Within r2SCAN+U, VO (space group Pmmn) is found to have a formation energy of -2.12 eV/atom. Measurements on VO (Fm-3m) find a formation enthalpy of -426.8 kJ/mol (298 K). Within HSE06, tetragonal AlGaTe₅ (space group I4̄, no. 82) is found to have a theoretical band gap of 1.76 eV. tetragonal AlCu₃ (space group I4/mmm, no. 139) (spin-orbit: if heavy) was studied in r2SCAN, where its resistivity at 300 K of a square wire 8 nm wide in r2SCAN, with any correction for spin-orbit coupling equals 13.8 μΩ cm. Within r2SCAN, rhombohedral Ir₃LuSi₇ (space group R3̄c, no. 167) is found to have a bulk modulus of 193 GPa. Within r2SCAN, β-PbLi is found to have a shear modulus of 11 GPa and a Young's modulus of 29 GPa. tetragonal Bi₄BaRbCs₂O₁₂ (space group P4/mmm, no. 123) was studied in r2SCAN+rVV10, where its shear modulus equals 83 GPa and its Young's modulus equals 201 GPa. Within r2SCAN, a (210)-oriented surface of tetragonal Nb₈Zr (space group I4/mmm, no. 139) is found to have a work function of 3.87 eV. Within HSE06, tetragonal ZrPt₂O₆ (space group P4₂/mnm, no. 136) is found to have a theoretical band gap of 2.08 eV. tetragonal In₂CuLiTe₄ (space group I4̄, no. 82) was studied in r2SCAN, where its bulk modulus equals 36 GPa. Within r2SCAN, hexagonal AlCu₂Ca (space group P6₃/mmc, no. 194) is found to have a net magnetic moment of 0.00 μB/atom. cubic Sn₂Al₂O₇ (space group Fd3̄m, no. 227) was studied in r2SCAN, where its volume equals 10.0 Å³/atom. orthorhombic Ti₃O₂NF₃ (space group Cmmm, no. 65) was studied in r2SCAN, where its density equals 4.25 g/cm³, its energy above competing phases equals 43 meV/atom, its cohesive energy equals 6.14 eV/atom and its states at Fermi level equals 0.27 per eV per atom. Within r2SCAN+rVV10, cubic In₆ZnAs₄Se₄ (space group F4̄3m, no. 216) is found to have a formation energy of -0.52 eV/atom. Within r2SCAN, tetragonal Ge₄SiO₄TeSe₅ (space group P4̄, no. 81) is found to have a bulk modulus of 13 GPa. hexagonal Hf₃MgB₈ (space group P6/mmm, no. 191) was studied in r2SCAN, where its volume equals 9.8 Å³/atom. A (010)-oriented surface of Pt2Mo-type Ni₂Mo (nonmagnetic calculation) was studied in r2SCAN, where its work function equals 5.16 eV.